formula & case & theory & remark & log10 of the net rate per site in s⁻¹ at 150 °C, for this reaction in the absence of competing ones & log10 of the net rate per site in s⁻¹ at 250 °C, for this reaction in the absence of competing ones & log10 of the net rate per site in s⁻¹ at 350 °C, for this reaction in the absence of competing ones & log10 of the net rate per site in s⁻¹ at 450 °C, for this reaction in the absence of competing ones \\
\hline
clean (0001) facet of Ru & reaction C2H5S* + H2O → C2H6S + OH* at a full inhibitor layer of diethyl sulfide (bound by Et2S → C2H5S* + C2H5*; 2.5 per nm²), at a gas pressure of 10 Pa, in a 1.57 nm² simulation cell & transition-state theory on rev-vdW-DF2//r²SCAN+rVV10 & r2SCAN+rVV10 missed its lab check on layers' densities and losses; the loss may only thin the layer; the reference surface relaxed to a lower form & -14.8 & -10.9 & -8.2 & -6.3 \\